Calculated properties

crystal & space group & case & method & lowest optical phonon at the zone centre (negative if imaginary) [cm⁻¹] \\
\hline
WMoSe4 & Cm & at 2 GPa & optPBE-vdW & 98.93 \\
rhombohedral Zn2Si & #166 & - & HSE06 & 19.78 \\
tetragonal YC2 & I4/mmm & +1% uniaxial strain along [110] & CHGNet 0.3.0 (machine-learned potential) & 151.3 \\
monoclinic Ag2HgGeSSe3 & #8 & - & PBEsol & 20.33 \\
hexagonal CrSnO2 & #194 & - & HSE06 & 41.43 \\
tetragonal InAlP2 & #122 & +3% biaxial strain in the (001) plane & HSE06 & 89.56 \\
monoclinic SnTiO3 & #11 & +1.2% biaxial strain in the (010) plane & rVV10 & 51.45 \\
rhombohedral Al2PSb & #160 & - & r2SCAN & 47.39 \\